DFT-PBEsol run on rhombohedral perovskite LaCuO₃, ε_[0001] = -1.2%, uniaxial finished: density of states within about 0.2 eV of the Fermi level = 0.272 states/eV per atom, energy relative to the unstrained cell = 1.006 meV/atom, uniaxial stress, positive in tension = -2.424 GPa
DFT (LDA) run on Ru₂Ag intermetallic (P-6m2, no. 187) finished: density of states within about 0.2 eV of the Fermi level = 0.908 states/eV per atom, largest spin moment on one atom = 0.000 μB, spin polarisation near the Fermi level = -2.83 %
r2SCAN+SOC run on strontium platinum silicide (SrPtSi₃) (I4mm, no. 107) finished: density of states within about 0.2 eV of the Fermi level = 0.283 states/eV per atom
AM05 run on AuCu3Zn4 (P4/mmm), +4.5% shear strain between [100] and [001] finished: density of states within about 0.2 eV of the Fermi level = 0.257 states/eV per atom
WC run on tungsten gallium carbide (W₂GaC) (R3m, no. 160) finished: density of states within about 0.2 eV of the Fermi level = 0.627 states/eV per atom, mean Fermi velocity = 4.373 10⁵ m/s
DFT-PBEsol run on Li₅AgCu₄ intermetallic (Cmmm, no. 65), ε_[100] = -0.75%, uniaxial finished: density of states within about 0.2 eV of the Fermi level = 0.315 states/eV per atom
DFT-HSE06 run on manganese rhodium telluride (MnRhTe) (F-43m, no. 216) finished: density of states within about 0.2 eV of the Fermi level = 0.358 states/eV per atom, spin polarisation near the Fermi level = 50.77 %, shear modulus (Hill average) = 30.85 GPa, Young's modulus (Hill average) = 84.90 GPa, elastic constant C11 = 148.4 GPa, elastic constant C12 = 97.13 GPa
DFT-HSE06 run on Ta2W2Al (I4/mmm), on the lattice of Ta2W2Cu finished: density of states within about 0.2 eV of the Fermi level = 0.662 states/eV per atom
r2SCAN-L run on barium calcium niobium selenide (Ba₂CaNbSe₆) (C2/m, no. 12) finished: density of states within about 0.2 eV of the Fermi level = 0.452 states/eV per atom
DFT-PBEsol run on MgPt₂In intermetallic (P4/mmm, no. 123) finished: density of states within about 0.2 eV of the Fermi level = 0.256 states/eV per atom, shear modulus (Hill average) = 62.79 GPa, Young's modulus (Hill average) = 166.2 GPa, elastic constant C11 = 217.7 GPa, elastic constant C12 = 115.1 GPa, elastic constant C13 = 132.3 GPa
DFT-HSE06 run on Ti2RhPtAl2 (P-6m2) finished: density of states within about 0.2 eV of the Fermi level = 0.372 states/eV per atom, shear modulus (Hill average) = 34.66 GPa, Young's modulus (Hill average) = 97.51 GPa, elastic constant C11 = 289.0 GPa, elastic constant C12 = 152.5 GPa, elastic constant C13 = 110.3 GPa
DFT-PBEsol run on vanadium germanide (VGe₂) (P6₂22, no. 180), lattice fixed to that of TiGe₂ finished: density of states within about 0.2 eV of the Fermi level = 0.675 states/eV per atom
DFT-HSE06 run on WMo3N4 (Pmm2) finished: density of states within about 0.2 eV of the Fermi level = 0.467 states/eV per atom
LAK run on Mo₂W₇ intermetallic (P-3m1, no. 164), lattice fixed to that of Ti₂W₇ finished: density of states within about 0.2 eV of the Fermi level = 0.348 states/eV per atom
r2SCAN+SOC run on Au₃Li intermetallic (P4/mmm, no. 123), lattice fixed to that of Au₃Zn finished: density of states within about 0.2 eV of the Fermi level = 0.290 states/eV per atom
r2SCAN+SOC run on RuGa₂Al₆ intermetallic (P-62m, no. 189) finished: density of states within about 0.2 eV of the Fermi level = 0.248 states/eV per atom